With LDA, we obtain for the (010) facet of Bi₂InS₄Cl (#12) (3.9 Å film) (remark: doubtful: it includes the strain energy of another functional's geometry) a surface energy of 0.43 J/m².
Calculations on the (110) facet of FrAt (#221) (16.5 Å film) with PBEsol yield a surface energy of 0.12 J/m².